First-principles data

| Formula | Symmetry | Case | Theory | Remark | Result |
|---|---|---|---|---|---|
| GaP | - | point defect H<sub>i</sub>, charge 0, spin 1/2, about C3v symmetry, nucleus: Ga with 4 P at 2.36 Å, 3.87 Å from the atom with the most spin, mean of 3 alike | HSE06 hybrid DFT | this charge is never the stable one | spin-up minus spin-down electron count in the atom's Voronoi cell 0.015 electrons; s-projected spin magnetization within the atom's PAW sphere 0.004 electrons; atomic p spin population ρ<sub>p</sub> (PAW sphere) 0.007 electrons; d contribution to the site's PAW-sphere spin magnetisation 0.003 electrons |
| amorphous Al<sub>2</sub>O<sub>3</sub> with 7.2×10¹⁴ OH/cm² | - | reaction Ti(NMe2)4 → TiC8H24N4(H)* (in which the surface's O-H bond parts, with what it took from the surface in brackets; Ti(NMe2)4 = tetrakis(dimethylamido)titanium), lateral cell area 1.11 nm², under 10 Pa of gas | transition-state theory on optB88-vdW//r2SCAN+rVV10 | r2SCAN+rVV10 missed its lab check on sticking probabilities; no saddle was found; one patch of a glass that a learned potential made; the product can fall back, so it assumes a further step that takes 1 s; the slab has a lower form | common logarithm of the net per-site reaction rate in s⁻¹ at 150 °C, competition from other reactions ignored 4.2; common logarithm of the net per-site reaction rate in s⁻¹ at 250 °C, competition from other reactions ignored 2.0; common logarithm of the net per-site reaction rate in s⁻¹ at 350 °C, competition from other reactions ignored -1.2; common logarithm of the net per-site reaction rate in s⁻¹ at 450 °C, competition from other reactions ignored -3.6 |
| clean TiN(100) | - | Pt atom (bonded to 4 C, and to Ti of the surface) of intact adsorbed Pt(MeCp)Me3, coverage 0.86 × 10¹⁴ cm⁻² | r2SCAN+rVV10 | partly dissociated, with a bond stretched by over 18% | min. Pt-C bond distance 2.08 Å; Pt-C bond length (max) 2.19 Å; adsorbate–substrate bond distance d(Pt–Ti) 2.40 Å; z − z(top heavy atom of the adsorbate-free surface) 2.6 Å |
| gaseous diethylselenium (SeEt2) | - | C atom (bonded to 3 H and C; one of 2 alike), gas phase, single molecule | r2SCAN+rVV10 | - | length of the C–H bond 1.09 Å; d(C–C) 1.52 Å |
| (010) 180° DW in polar Pca21-phase Hf<sub>0.944</sub>Ce<sub>0.056</sub>O<sub>2</sub> | - | tetragonal mode unchanged in sign across the wall, no offset between polar layers, one random occupation of a 216-site cell | r2SCAN on r2SCAN+rVV10 geometries | not checked against measurements | domain-wall energy 363 mJ/m²; mean barrier for the wall to move one step, held flat (with oxygen staying in its cation tetrahedron) 73 mJ/m² |
| asymmetric 105° grain boundary (-1 -7 0)/(0 0 1) in C49 ZrSi2 | - | - | r2SCAN + Landauer transport | this method missed its lab check on pure metals' clean boundaries; may not be converged | specific resistance 4.28 fΩ m²; average probability that an electron coming from the (-1 -7 0) grain is reflected 48.2 %; average probability that an electron coming from the (0 0 1) grain is reflected 64.7 %; G/A (Landauer) 0.1318 ×10¹⁵ S/m² |
| hydroxylated m-ZrO<sub>2</sub>(-111) surface (4.5 bridging OH/nm²) | - | reaction Ru(chd)(CO)3 → Ru(chd)(CO)2* + CO (Ru(chd)(CO)3 = tricarbonyl(1,3-cyclohexadiene)ruthenium), lateral cell area: 1.33 nm² | HSE06-D3(BJ)//r2SCAN+rVV10 | r2SCAN+rVV10 missed its lab check on barriers | surface reaction barrier starting from the adsorbed state 1.51 eV; ΔE<sub>TS</sub> (vs. separated reactants) 0.50 eV |
| the reaction Rh(acac)(CO)* → Rh(CO)* + acac* on Rh(111) | - | acac: acetylacetonate | rev-vdW-DF2 | this method missed its lab check | transition-state energy relative to the adsorbed reactant 0.98 eV |
| gas-phase ion-pair formation e⁻ + ZnCpMe → ZnCp⁺ + CH3⁻ + e⁻ | - | - | B2GP-PLYP-D3(BJ)//ωB97X-D3(BJ) | not checked against measurements | thermodynamic energy threshold E<sub>thr</sub> at 0 K 10.56 eV |
| substitutional O on the Se site in a freestanding pentagonal PdSe<sub>2</sub> monolayer | - | - | HSE06 hybrid DFT | a hybrid suits the metal reservoir poorly; a lower bound, as the guest's own compounds aren't counted; not checked against measurements | E^f(q = 0) at the Se-rich limit, O chemical potential set by gaseous O<sub>2</sub> 0.43 eV; E^f(q = 0) at the Pd-rich limit, O chemical potential set by gaseous O<sub>2</sub> -0.22 eV |
| clean (0001) surface of ruthenium | - | surface Ru atom (bonded to 9 Ru, and to 2 C of the adsorbate; 0.1 Å above the adsorbate-free surface's top heavy atom; one of 2 alike) beside intact adsorbed C2H2, coverage 0.99 × 10¹⁴ cm⁻² | r2SCAN on r2SCAN+rVV10 geometries | - | ground-state QTAIM charge of Ru 0.14 e; Bader charge on Ru in the core-hole state, including the charge of the hole -0.17 e |
| reaction 8 Al(CH3CH(CH2)CH3)3(g) + TaCl5(g) → Al3Ta(s) + 5 Al(CH3CH(CH2)CH3)2Cl(g) + 14 CH3C(CH2)CH3(g) + 7 H2(g) | - | - | CCSD(T) with measured sublimation enthalpies and rev-vdW-DF2's formation energy of the solid | - | change in enthalpy on reaction, ΔH, at 298 K 4.94 eV |
| a 6-atom Cu cluster on W(110) | - | unreacted with the surface | DFT (PBEsol) | the same calculation in r2SCAN+rVV10 missed its lab check | energy of the heaped or upright form less the flat-lying form 1.04 eV |
| La<sub>4</sub>Pb<sub>3</sub> | I-43d | structure optimized with r2SCAN | HSE06 + Boltzmann transport with a constant mean free path | not checked against measurements; its Fermi surface is small, so slight doping could change this greatly; it has a gap, or nearly one, in some functional, so may be no metal | Δρ<sub>⊥</sub>/ρ<sub>0</sub> (orbital, averaged over three axes, Bλ = 100 T·nm) 11 %; Δρ<sub>⊥</sub>/ρ<sub>0</sub> (orbital, averaged over three axes, Bλ = 1000 T·nm) 360 %; relative resistivity change from orbital motion in a longitudinal magnetic field, averaged over three axes at Bℓ = 100 T nm 1.4 %; relative resistivity change from orbital motion in a longitudinal magnetic field, averaged over three axes at Bℓ = 1000 T nm 9.6 % |
| CH<sub>3</sub>C(CH<sub>2</sub>)CH<sub>3</sub>* → CH<sub>3</sub>C(CH)CH<sub>3</sub>* + H* on Mo(110) | - | - | harmonic transition-state theory on rev-vdW-DF2 | this method missed its lab check on barriers | 200 °C forward rate constant, log10(k/s⁻¹) 9.0; 300 °C forward rate constant, log10(k/s⁻¹) 9.8; 400 °C forward rate constant, log10(k/s⁻¹) 10.3; log10 k<sub>b</sub> (s⁻¹ per site, unit coverages) at 300 °C 5.3; reactive sticking coefficient at 300 °C (log10) 0.0 |
| Ni/Si-terminated NiSi(111) with one Si atom 0.3 Å below the surface replaced by Ag | - | axis convention b < a < c | rev-vdW-DF2 | this method missed its lab check on pure metals | substitution energy E<sub>sub</sub> (Ag on the Si site, elemental solid reference states) 1.01 eV; energy of the impurity at this site relative to the same kind of site 4.9 Å deep (negative means more stable here) -0.85 eV |
| wurtzite AlN with La on 16.7% of the cation sites, with the dopants filling adjacent basal planes in turn | - | stress-free, Al40La8N48 cell, uniform polarization reversal through the layered hexagonal structure | HSE06 on r2SCAN+rVV10 geometries | not checked against measurements | switching barrier E<sub>b</sub> 373.3 meV per formula unit |
| Mg substituting for one Al atom at a depth of 4.7 Å in Al-terminated θ-CuAl<sub>2</sub>(001) | - | - | r2SCAN+rVV10 on rescaled rev-vdW-DF2 geometries | the same calculation in rev-vdW-DF2 missed its lab check on pure metals | substitution energy E<sub>sub</sub> (Mg on the Al site, elemental solid reference states) 0.10 eV |
| amorphous In-Zn oxide (In:Zn = 5:1) | - | O atom (bonded to 1 In and 2 Zn at 1.87 to 2.07 Å), defect-free, quenched sample 2 | HSE06 on r2SCAN geometries | such values missed their lab check; a learned potential made the glass | electric quadrupole coupling constant C_Q of the O-17 nucleus 5.26 MHz |
| 4-layer stack of InSe in AbbA BccB AbbA BaaB stacking | - | stacking notation starts at the bottom, capitals mark anions | HSE06 on r2SCAN+rVV10 geometries | not checked against measurements | highest valence-band energy minus the top-side vacuum energy, at 0.11 of the way from the Γ point to the K point -5.936 eV; layer 1 character of the valence-band maximum (bottom layer = 1) 15 %; layer 2 character of the valence-band maximum (bottom layer = 1) 36 %; layer 3 character of the valence-band maximum (bottom layer = 1) 35 %; layer 4 character of the valence-band maximum (bottom layer = 1) 14 %; E<sub>CBM</sub>(Γ) − E<sub>vac</sub> (top side) -4.424 eV |
| aqueous conversion of [NbO(OH)4(H2O)]⁻ (distorted octahedral, singlet) to [NbO2(OH)2]⁻ (tetrahedral, singlet) | - | reaction balanced with liquid water | r2SCAN-D4/SMD//B3LYP-D4 with no outer waters | not checked against measurements | ΔG°(25 °C) 5.9 kJ/mol |
| amorphous InGaZnO4 (cooled at 270 K/ps) | - | O atom (bonded to 3 In and 1 Zn; 3.60 Å from the defect) at interstitial H (charge -1; as a hydroxyl; nearest metals In at 2.6 Å, In at 2.7 Å, Ga at 2.8 Å, In at 2.8 Å and In at 3.0 Å) | r2SCAN meta-GGA | such values missed their lab check; a learned potential made the glass; metals trap two of the electrons, and in HSE06 such forms are almost never as stable as charge +1; includes a lasting rearrangement of the glass | electric quadrupole coupling constant C_Q of the O-17 nucleus 1.90 MHz; quadrupolar asymmetry 0.67 |
| the gas-phase reaction NiCp2 + NH3 → NiCp(NH2) + CpH | - | - | ωB97M-V//PBE0-D3(BJ) | not checked against measurements | enthalpy change of the reaction at 298 K 122.7 kJ/mol; Gibbs energy change on reaction at 298 K and 1 bar 107 kJ/mol; Gibbs energy change on reaction at 500 K and 1 bar 96 kJ/mol; Gibbs energy change on reaction at 700 K and 1 bar 85 kJ/mol |
| lanthanum-doped tetragonal ZrO<sub>2</sub> (space group P42/nmc) with La on 12.5% of its cation sites and compensating vacancies on 3.12% of its O sites | - | lattice-matched to the polar phase's (001) plane under +2% biaxial strain, own minimum-energy orientation, cation disorder from a single Zr<sub>28</sub>La<sub>4</sub>O<sub>62</sub> SQS | r2SCAN meta-GGA | not checked against measurements; the tetragonal cell is distorted, and is tetragonal only on average | calculated band gap (counting any defect levels) 4.2 eV |
| a-HfO<sub>2</sub>/ML-MoS<sub>2</sub> | - | O dangling bond (backed by one Hf) (charge -1; 2.0 Å into the amorphous HfO2 from the interface; nearest its centre are O at 0.0 Å, Hf at 1.9 Å and Hf at 2.1 Å) in a stack | PBEsol on HSE06+D3(BJ) geometries | atoms' shifts narrowly missed their lab check; one small model of the interface | defect-induced initial-state O 1s CLS of a single atom at 0.0 Å from the centre of the defect -0.71 eV; defect-induced initial-state Hf 4f CLS of a single atom at 1.9 Å from the centre of the defect -0.37 eV; defect-induced initial-state Hf 4f CLS of a single atom at 2.1 Å from the centre of the defect -0.15 eV; defect-induced initial-state O 1s binding-energy shift for one atom 2.6 Å from the defect center (lower-valued of 2 site types at that distance) -0.70 eV; initial-state O 1s BE shift due to the defect for the atom with the higher of 2 distinct values 2.6 Å from its center -0.39 eV; change in O 1s binding energy on introducing the defect (initial-state model, 2-atom average at 2.7 Å from the defect centre) -0.22 eV |
| amorphous Si<sub>3</sub>N<sub>4</sub> with 4.3 NH<sub>2</sub> and 4.3 NH per 100 Å² of surface | - | reaction MoOF4 → MoOF3* + F* at a full inhibitor layer of acetylacetone (enol) (bound by Hacac + NH2* → C5H7O2* + NH3; 3.4 per nm²), less one molecule per cell,, lateral cell area 1.16 nm², under 10 Pa of gas | transition-state theory on r2SCAN+rVV10 | not checked against measurements; an unconfirmed saddle; its edge-sharing tetrahedra may be unusually reactive; one patch of a glass that a learned potential made; other bonds change too; the slab has a lower form; with estimated vibrations | common logarithm of the net per-site reaction rate in s⁻¹ at 250 °C, competition from other reactions ignored -9.3; common logarithm of the net per-site reaction rate in s⁻¹ at 400 °C, competition from other reactions ignored -7.7; common logarithm of the net per-site reaction rate in s⁻¹ at 550 °C, competition from other reactions ignored -6.7 |
| free-standing wurtzite (P6_3mc) ZnO(10-10) slab with 6 cation layers | - | 2×1 cell, with 1 × (3 O replaced by 2 N) on each face per 34 Å² cell | r2SCAN+rVV10 | not checked against measurements | tensile surface stress along the 6.46 Å in-plane lattice vector (compression negative) -4.05 N/m; τ<sub>⊥</sub> (surface stress normal to the 6.46 Å cell edge, tension positive) -1.80 N/m; absolute in-plane shear surface stress parallel to the 6.46 Å cell edge 0.00 N/m |
| gas-phase reaction Ti(OiPr)4 + H2O → Ti(OH)(OiPr)3 + iPrOH | - | - | PBE0-D3(BJ) | - | absolute value of the TS imaginary frequency 798 1/cm; r‡(O···H), breaking 1.268 Å; r‡(Ti···O), breaking 2.052 Å; O···H separation in the TS structure for the nascent bond 1.140 Å; Ti···O separation in the TS structure for the nascent bond 2.089 Å |
| 3C-SiC | F-43m | N<sub>C</sub>-Vac<sub>C</sub>, 3C polytype, charge 0, spin 1/2, about Cs symmetry, nucleus: Si with 4 C at 1.88 to 1.89 Å, 3.06 Å from the atom with the most spin, mean of 2 alike | HSE06 hybrid DFT | the isotropic part lacks core polarization | weakest principal silicon-29 hyperfine coupling -14.2 MHz; ²⁹Si principal hyperfine coupling constant (intermediate in magnitude) -14.7 MHz; largest-magnitude principal value of the ²⁹Si hyperfine tensor -21.5 MHz |
| isolated Ru adatom on a pseudomorphic Nb monolayer on Ta(110) | - | - | r2SCAN+rVV10 | the added element's arrangement is assumed | nearest-neighbour distance to Nb at the saddle point for the most facile hop 2.34 Å; transition-state height above the clean surface's topmost atom, for the lowest-barrier hop 1.74 Å; net atomic charge from Bader analysis at the saddle of the easiest hop -0.88 e; magnitude of the adatom's Hirshfeld spin moment at the transition state of the lowest-barrier hop 0.00 μ_B |
| aqueous Si–Sn oxidation reaction between H<sub>2</sub>O<sub>2</sub> and the SiH<sub>3</sub>–SnH<sub>3</sub> molecular cluster model of SiGeSn | - | 3 more waters included explicitly, 1 mol dm⁻³ etchant, oxidation proceeds stepwise | LC-ωPBE-D3(BJ)/SMD//B3LYP-D4 | this method missed its lab check | maximum Gibbs energy rise from the reactants or any minimum to a later transition state at 25 °C 150.5 kJ/mol; log10(k<sub>Eyring</sub>/s⁻¹) per bond at 25 °C with 1 mol/L etchant -13.6 |
| a-In–Ga–Zn–O with cation ratio In:Ga:Zn = 3:1:2 | - | O atom (bonded to 1 In, 1 Ga and 2 Zn; to 1 In, 1 Ga and 1 Zn without the defect; 2.76 Å from the defect) at interstitial H (charge +1; as a hydroxyl; nearest metals Zn at 2.3 Å, Zn at 2.4 Å, In at 2.6 Å, In at 2.6 Å and In at 2.8 Å) | r2SCAN meta-GGA | such values missed their lab check; a learned potential made the glass | electric quadrupole coupling constant C_Q of the O-17 nucleus -2.37 MHz; quadrupolar asymmetry 0.61 |